First-principles data

crystal, space group, case, method, result
TiMnRhGe, F-43m, +0.8% biaxial strain in the (001) plane, LDA, lowest zone-centre optic mode frequency (negative when imaginary) 214.9 cm⁻¹
V3B4, Immm, -, vdW-DF-cx, mean density of states in a window of roughly ±0.2 eV centred on E_F 0.408 states/eV per atom
TlF, P4/nmm, at 0.5 GPa, LDA, theoretical direct band gap 2.609 eV
Ge3SnC4, Pm, -, HSE06, lowest zone-centre optic mode frequency (negative when imaginary) 64.86 cm⁻¹